Calculated properties

We ran DFT (PBE) on Ga<sub>8</sub>Ni<sub>4</sub>Ho [I4/mmm] and found that its volume is 14.6 Å³ per atom.